Simulation summary

## gas-phase dissociative electron attachment e⁻ + SnMe2(tBu) → SnMe(tBu)⁻ + CH3
CCSD(T)//ωB97X-D3(BJ) results
remark: not checked against measurements
thermochemical threshold energy at 0 K: 0.77 eV

## intermediate in the gas-phase ligand metathesis RuF5 + SiH2I2 → RuF4I + SiH2FI, S = 3/2, reacting bonds limited to Ru-F (old) and Si-F (new)
ωB97X-D3(BJ) results
Si-F distance (bond that the reaction forms): 1.63 Å
Si-F Mayer bond order (bond that the reaction forms): 0.94

## monoclinic Ga1 In1 O4 Zn1 [#10], vacancy-nitrogen pair (V_In–N_O), Ga and Zn ordered in rows, charge -1, spin 1/2, on the In site with 6 O at a mean 2.19 Å and the O site with 1 Ga and 3 In at a mean 2.15 Å, about C1 symmetry, nucleus: Ga with 4 O at 1.83 to 2.09 Å and 1 N at 2.00 Å, 2.0 Å from the atom with the most spin
DD-PBE0 on HSE06 geometries results
remark: this charge is never the stable one
quadrupole coupling eQVzz/h of ⁶⁹Ga: -21.9 MHz
net spin on the atom (in its Voronoi cell): 0.000 electrons

## cubic Sc2O3, zirconium-fluorine pair (Zr_Sc–F_O), charge 0, on the Sc site with 6 O at 2.08 to 2.16 Å, atom: Zr with 5 O at 2.05 to 2.24 Å and 1 F at 2.64 Å, part of the defect
r2SCAN ΔSCF results
remark: such values missed their lab check, which had only other elements
core-level Zr 3d binding-energy shift (relative to Zr on Sc's site at charge +1): -1.85 eV
initial-state part of the Zr 3d shift (relative to Zr on Sc's site at charge +1): -1.13 eV
final-state (screening) part of the Zr 3d shift (relative to Zr on Sc's site at charge +1): -0.72 eV

## the reaction HCOOH* → COOH* + H* on Ru(0001) precovered with 1.3 (Cp) per nm², 1.59 nm² cell
harmonic transition-state theory on r2SCAN+rVV10//rev-vdW-DF2 results
remark: the same calculation in rev-vdW-DF2 missed its lab check on clean surfaces' barriers; any barrier to entering the layer is left out
log10 of the reaction probability per collision from the gas (300 °C, if the layer doesn't block it): 0.0

## tetragonal SrTiO3 [I4/mcm], Mo on Ti's site, charge -1, spin 3/2, about C4h symmetry
HSE results
remark: some of the distortion may be the host's own
net spin on all the Mo atoms: 1.87 electrons
net spin on all the O atoms: 0.37 electrons
net spin on all the Sr atoms: 0.04 electrons
net spin on all the Ti atoms: 0.73 electrons

## an extra Rh atom in amorphous SiOₓ with x = 1.5, charge +2, mean over cells' lowest sites
r²SCAN results
remark: this method missed its lab check; the glass is a bond-switching model; charge or spin leaves the guest in some cells
distance from Rh to its nearest atom: 2.20 Å

## a-In–Ga–Zn–O with cation ratio In:Ga:Zn = 1:4:1, Ga atom (bonded to 4 O at 1.83 to 1.96 Å), melt-quench model no. 8, without defects
r²SCAN results
remark: such values missed their lab check; a learned potential made the glass
quadrupole coupling C_Q of ⁷¹Ga: 24.1 MHz
field-gradient asymmetry η: 0.85